amorphous SiO2 with 4.1 F atoms/nm², surface O atom (bonded to Si, and to C of the adsorbate; 2.1 Å below the adsorbate-free surface's top heavy atom) beside reacted butanal (inserted into a surface Si-O bond), surface coverage 0.69 nm⁻² / PBEsol ΔSCF on r2SCAN+rVV10 geometries (remark: its lab check passed, but had no case like this; one small patch, and a learned potential made the glass; the surface is metastable, as it has a lower form; other products may be lower) / O 1s binding energy (referenced to the vacuum level of the adsorbate-free surface, calibrated to one measured line): 538.41 eV / XPS chemical shift of O 1s from the substrate component: -0.36 eV